DFT results

We ran GGA-PBEsol on tetragonal Ti3B2 in P4/mbm, No. 127 (keeping the V3B2 lattice) and found that its electrical resistivity at 300 K is 30.4 micro-ohm cm.
When hexagonal Zr5NbC2N4 in P-6m2, No. 187 is calculated with GGA-PBEsol, the electrical resistivity at 300 K is 25.9 micro-ohm cm.
When monoclinic RuW2N3 in Cm, No. 8 is calculated with r²SCAN, the electrical resistivity at 300 K is 55.9 micro-ohm cm.
We ran r²SCAN on cubic MgAuSb in F-43m, No. 216 (keeping the MgPtSb lattice) (remark: doubtful) and found that its electrical resistivity at 300 K is 28.8 micro-ohm cm.
When WTaRuNi in Pmmm is calculated with r²SCAN, the electrical resistivity at 300 K is 14.2 micro-ohm cm.
When cubic Nb3Pd in Pm-3n, No. 223 is calculated with GGA-PBEsol (remark: doubtful), the electrical resistivity at 300 K is 244.2 micro-ohm cm.
When rhombohedral LaNiCuZn in R3m, No. 160 (keeping the YNiCuZn lattice) is calculated with GGA-PBEsol, the electrical resistivity at 300 K is 25.3 micro-ohm cm.
When hexagonal Sc3NiAl5 in P-62m, No. 189 (keeping the La3NiAl5 lattice) is calculated with GGA-PBEsol, the electrical resistivity at 300 K is 47.3 micro-ohm cm.
We ran r²SCAN on tetragonal ZrTa3C4 in I4/mmm, No. 139 (remark: doubtful) and found that its electrical resistivity at 300 K is 21.9 micro-ohm cm.
We ran GGA-PBEsol on cubic MgYAg2 in Fm-3m, No. 225 and found that its electrical resistivity at 300 K is 23.7 micro-ohm cm.
We ran GGA-PBEsol on rhombohedral HfNbC2 in R-3m, No. 166 (under biaxial strain of +1% in the (11-20) plane) and found that its electrical resistivity at 300 K is 19.6 micro-ohm cm.
When hexagonal Zr4GaN2S in P-6m2, No. 187 is calculated with GGA-PBEsol, the electrical resistivity at 300 K is 31.3 micro-ohm cm.
We ran r²SCAN on tetragonal Ti2VSi2 in P4/mbm, No. 127 and found that its electrical resistivity at 300 K is 21.8 micro-ohm cm.
When monoclinic TaMo3CN in Cm, No. 8 is calculated with r²SCAN, the electrical resistivity at 300 K is 34.5 micro-ohm cm.
When PdIn in P213 is calculated with r²SCAN, the electrical resistivity at 300 K is 12.2 micro-ohm cm.
When tetragonal Ca4AuZn in P4/mmm, No. 123 is calculated with r²SCAN, the electrical resistivity at 300 K is 18.9 micro-ohm cm.
We ran r²SCAN on orthorhombic MgZn in Cmmm, No. 65 and found that its electrical resistivity at 300 K is 8.1 micro-ohm cm. Experiment gives MgZn (phase not stated) a resistivity of 35.088 μΩ cm (polycrystal, 313 K, electrical conductivity, deformed sample).
When hexagonal molybdenum monoarsenide (MoAs) in P-6m2, No. 187 (uniaxial ε_[0001] = -3%, ε⊥ = 0) is calculated with GGA-PBEsol, the electrical resistivity at 300 K is 11.9 micro-ohm cm.
When monoclinic HfNiTi2Si4 in Pm, No. 6 is calculated with r²SCAN, the electrical resistivity at 300 K is 84.8 micro-ohm cm.
We ran r²SCAN on rhombohedral Mg3VRh4 in R-3m, No. 166 and found that its electrical resistivity at 300 K is 17.6 micro-ohm cm.
When orthorhombic ZrTa2MoB4 in Pmm2, No. 25 is calculated with GGA-PBEsol, the electrical resistivity at 300 K is 21.3 micro-ohm cm.
We ran r²SCAN on orthorhombic Mo5Sn in Cmmm, No. 65 and found that its electrical resistivity at 300 K is 38.5 micro-ohm cm.
We ran GGA-PBEsol on hexagonal CdCu6Si in P-6m2, No. 187 and found that its electrical resistivity at 300 K is 8.6 micro-ohm cm.
We ran GGA-PBEsol on orthorhombic ScRhCuAu in Pmmm, No. 47 (keeping the ScRhPtAu lattice) and found that its electrical resistivity at 300 K is 9.9 micro-ohm cm.